When NaTlSe2 (#122) is calculated with HSEsol, the formation enthalpy is -0.64 eV per atom.